Computed values

Ag_In in Zr-Zn-In-Al compound ZrZnInAl (No. 47) (sublattice concentration 1/8) was studied in r2SCAN, where its DOS near E_F (about ±0.4 eV) equals 0.267 states/eV per atom.

Neutral Sn_As in yttrium tin arsenide (Y10Sn3As3) (No. 189) (32-atom supercell) was studied in r²SCAN+D3(BJ), where its DOS near E_F (about ±0.4 eV) equals 0.634 states/eV per atom.

Within r2SCAN, Hg_Au (10-fold site) in Pd-Au compound PdAu6 (No. 123) (sublattice concentration 1/24) is found to have a DOS near E_F (about ±0.4 eV) of 0.274 states/eV per atom.

Within optB88-vdW, neutral Al_Ge in calcium aluminum germanide (CaAl3Ge) (No. 1) (25-atom supercell) is found to have a DOS near E_F (about ±0.4 eV) of 0.402 states/eV per atom.

Au_Pd (5-fold site) in Sr-Pd-Sn compound Sr3Pd4Sn7 (No. 2) (sublattice concentration 1/8) was studied in r²SCAN+SOC, where its DOS near E_F (about ±0.4 eV) equals 0.420 states/eV per atom.

Neutral V_Ir (next to 12 Ir) in Ir-Zn compound Ir7Zn (No. 225) (32-atom supercell) was studied in HISS, where its DOS near E_F (about ±0.4 eV) equals 0.560 states/eV per atom.

Within r²SCAN+D3(BJ)-ATM, cadmium platinum rhodium oxide (CdPtRh2O6) (No. 65) is found to have a DOS near E_F (about ±0.4 eV) of 0.605 states/eV per atom.

Hf_Gd in cubic Laves phase GdIr2 (sublattice concentration 1/8) was studied in r2SCAN, where its DOS near E_F (about ±0.4 eV) equals 0.710 states/eV per atom, its spin polarisation in the vicinity of the Fermi level equals 7.86 %, its total spin moment m_s of the cell equals 49.44 μ_B and its largest local magnetic moment (spin contribution) equals 6.843 μ_B.

Within BEEF-vdW, neutral V_Ta in Ta-Co-Ni compound TaCo2Ni (No. 123) (32-atom supercell) is found to have a DOS near E_F (about ±0.4 eV) of 0.860 states/eV per atom, a spin polarisation in the vicinity of the Fermi level of -51.61 %, a total spin moment m_s of the cell of 10.78 μ_B and a largest local magnetic moment (spin contribution) of 0.927 μ_B.

Neutral Bi_i in calcium bismuth arsenide (Ca2BiAs) (No. 123) (32-atom supercell) was studied in PBEsol, where its DOS near E_F (about ±0.4 eV) equals 0.439 states/eV per atom.

Mn3GaN (R-3m) was studied in LDA, where its DOS near E_F (about ±0.4 eV) equals 0.786 states/eV per atom, its spin polarisation in the vicinity of the Fermi level equals -15.05 % and its largest local magnetic moment (spin contribution) equals 1.108 μ_B. Experimentally, Mn3GaN (cubic, Pm-3m) has an ordered moment of 2.34 μB (for Mn, 4.2 K).

Neutral V_Pd in Mg-Pt-Pd-Ag compound Mg4Pt2PdAg (No. 166) (32-atom supercell) was studied in HSEsol, where its DOS near E_F (about ±0.4 eV) equals 0.285 states/eV per atom.

Within PBEsol, the Ni-Co-Cu-Al compound Ni6Co3Cu2Al (No. 71) is found to have a DOS near E_F (about ±0.4 eV) of 1.142 states/eV per atom, a spin polarisation in the vicinity of the Fermi level of -57.05 %, a largest local magnetic moment (spin contribution) of 1.675 μ_B and an enthalpy of mixing ΔH_mix from the Immm end members Ni6Cu5Al and Ni6Co5Al of 39.86 meV per atom.

Cu3AsS3Se (Cm) was studied in rev-vdW-DF2, where its DOS near E_F (about ±0.4 eV) equals 0.278 states/eV per atom.

Within HSE12s, Ga_Fe (site 1 of 3) in Fe-Pt-Pd compound Fe2PtPd (No. 10) (sublattice concentration 1/16) is found to have a DOS near E_F (about ±0.4 eV) of 0.270 states/eV per atom, a spin polarisation in the vicinity of the Fermi level of -33.77 %, a total spin moment m_s of the cell of 55.17 μ_B and a largest local magnetic moment (spin contribution) of 3.574 μ_B.

Sn_Ga in Ca-Ga-Al compound Ca2Ga2Al5 (No. 123) (sublattice concentration 1/8) was studied in PBEsol, where its DOS near E_F (about ±0.4 eV) equals 0.335 states/eV per atom.

La_Sc (8-fold site) in Sc-Ir-Pt-Zn compound Sc4IrPt2Zn (No. 166) (sublattice concentration 1/16) was studied in r2SCAN, where its DOS near E_F (about ±0.4 eV) equals 0.536 states/eV per atom.

Ag_Ni in nickel zinc arsenide (NiZnAs) (No. 216) (sublattice concentration 1/8) was studied in HISS, where its DOS near E_F (about ±0.4 eV) equals 0.281 states/eV per atom.

Y4As2PSb (Cmmm) was studied in MS-B86bl, where its DOS near E_F (about ±0.4 eV) equals 0.127 states/eV per atom.

Within PBEsol, the Sc-Hf-Zr-Co compound Sc4Hf3Zr3Co4 (No. 2) is found to have a DOS near E_F (about ±0.4 eV) of 1.121 states/eV per atom and an enthalpy of mixing ΔH_mix from the C2/m end members Sc2Zr3Co2 and Sc2Hf3Co2 of 0.771 meV per atom.

the Mg-Au-In compound Mg4Au3In (No. 166) was studied in r²SCAN+SOC, where its DOS near E_F (about ±0.4 eV) equals 0.273 states/eV per atom.

Within r²SCAN+SOC, Cd_Sb in titanium aluminum antimonide (Ti10Al3Sb3) (No. 189) (sublattice concentration 1/6) is found to have a DOS near E_F (about ±0.4 eV) of 0.804 states/eV per atom.

the Sc-Pt-Ga-Al compound Sc2Pt2Ga3Al (No. 8) was studied in PBEsol, where its DOS near E_F (about ±0.4 eV) equals 0.391 states/eV per atom.

Within HSE06, Fe_Mo (site 2 of 2) in Mo-Ru compound Mo3Ru5 (No. 187) (with 8.33% iron) is found to have a DOS near E_F (about ±0.4 eV) of 0.702 states/eV per atom.